Simulation summary

Q: What does r²SCAN give for an interstitial H atom near the interface of SiO2 with GaN(1-100) (3.5 Å deep in the amorphous SiO2 measured from interface #2, number of bonds: 1 to O for charge +1 e, 1 to Si for charge -1 e) (remark: one site in one model; shallow levels aren't counted; its depth differs with its charge)?
A: The stable charge state at the VBM of GaN is 1 e and the charge state with the lowest formation energy for EF at the CBM of GaN is -1 e.